Formula  Case  Functional  Remark  Result
amorphous Ga-Zn oxide (Ga:Zn = 1:2)  Zn atom (bonded to 4 O; 2.93 Å from the defect) at interstitial H (charge +1; as a hydroxyl; nearest metals Zn at 2.2 Å, Ga at 2.5 Å, Zn at 2.5 Å, Zn at 2.9 Å and Ga at 3.0 Å)  LAK on r²SCAN geometries  such values missed their lab check; a learned potential made the glass; the sign means little, as η is near 1  electric quadrupole interaction constant C_Q(⁶⁷Zn) -24.2 MHz
amorphous In-Ga-Zn oxide (In:Ga:Zn = 1:1:4)  Zn atom (bonded to 5 O; 3.63 Å from the defect) at an O vacancy holding one H (charge +1; as H on metal; the missing O was bonded to 1 Ga and 2 Zn; nearest metals Ga at 1.8 Å, Zn at 2.1 Å, Zn at 2.8 Å, Zn at 3.2 Å and Zn at 3.3 Å)  r2SCAN  such values missed their lab check; a learned potential made the glass  electric quadrupole interaction constant C_Q(⁶⁷Zn) -20.5 MHz; EFG asymmetry parameter η 0.83
amorphous In-Zn oxide (In:Zn = 1:2)  Zn atom (bonded to 4 O at 1.97 to 2.11 Å), defect-free, quenched sample 5  r²SCAN with semicore states  such values missed their lab check; a learned potential made the glass  electric quadrupole interaction constant C_Q(⁶⁷Zn) 16.0 MHz
indium zinc oxide (amorphous, 5 In per 1 Zn)  Zn atom (bonded to 5 O at 1.99 to 2.39 Å), quenched structure 4, no defects  r²SCAN with semicore states  such values missed their lab check; a learned potential made the glass; the sign means little, as η is near 1  electric quadrupole interaction constant C_Q(⁶⁷Zn) 17.2 MHz
indium zinc oxide (amorphous, 1 In per 5 Zn)  Zn atom (bonded to 3 O; to 4 O without the defect; 1.80 Å from the defect) at an O vacancy (charge 0; the missing O was bonded to 4 Zn; nearest metals Zn at 1.7 Å, Zn at 1.8 Å, Zn at 1.9 Å, Zn at 2.1 Å and Zn at 3.2 Å)  r2SCAN  such values missed their lab check; a learned potential made the glass; it may ionize in a larger cell  electric quadrupole interaction constant C_Q(⁶⁷Zn) -9.1 MHz; EFG asymmetry parameter η 0.52
indium zinc oxide (amorphous, 1 In per 3 Zn)  Zn atom (bonded to 4 O; 3.29 Å from the defect) at two interstitial H from a split H2 (charge 0; as one H on metal and a hydroxyl; the metals nearest to either H are Zn at 1.6 Å, Zn at 1.7 Å, Zn at 2.5 Å, Zn at 2.5 Å and In at 2.7 Å)  HSE06 on r²SCAN geometries  such values missed their lab check; a learned potential made the glass; includes a lasting rearrangement of the glass  electric quadrupole interaction constant C_Q(⁶⁷Zn) 21.4 MHz
amorphous oxide with a metal composition of In:Ga:Zn = 1:3:2  Zn atom (bonded to 4 O; 3.76 Å from the defect) at interstitial H (charge -1; as H on metal; nearest metals Zn at 1.8 Å, In at 2.0 Å, Zn at 2.0 Å, Ga at 3.1 Å and Zn at 3.6 Å)  HSE06 on r²SCAN geometries  such values missed their lab check; a learned potential made the glass; usually not the lowest form at this charge; includes a lasting rearrangement of the glass  electric quadrupole interaction constant C_Q(⁶⁷Zn) 14.5 MHz
amorphous Ga-Zn oxide (Ga:Zn = 1:1)  Zn atom (bonded to 4 O; 3.64 Å from the defect) at interstitial H (charge +1; as a hydroxyl; nearest metals Ga at 2.4 Å, Ga at 2.4 Å, Zn at 2.5 Å, Zn at 2.6 Å and Zn at 2.9 Å)  LAK on r²SCAN geometries  such values missed their lab check; a learned potential made the glass  electric quadrupole interaction constant C_Q(⁶⁷Zn) 33.3 MHz